Within r2SCAN+SOC + Boltzmann transport with a constant mean free path, Tl in Im-3m (r2SCAN structure) (remark: the same calculation in r2SCAN missed its lab check; the lattice has imaginary phonons at 295 K in one or more functionals) is found to have an ordinary weak-field Hall coefficient at 295 K (negative if electron-like) of 0.859 ×10⁻¹⁰ m³/C.